Simulation summary

Task: estimate the r2SCAN+rVV10 result for C₁₁H₁₂NO₅P (space group P2₁).
Answer: formation energy from the elements -0.36 eV atom⁻¹

Q: What does DFT (r2SCAN) give for PtInGe (space group R-3m)?
A: The formation energy from the elements is -0.44 eV atom⁻¹.

Q: What does DFT (r2SCAN) give for Ir1 La8 Sn2 (space group C2/m)?
A: The formation energy from the elements is -0.55 eV atom⁻¹.

Task: estimate the DFT (r2SCAN) result for Cu2FeZr3S8 (space group R-3m).
Answer: formation energy from the elements -1.30 eV atom⁻¹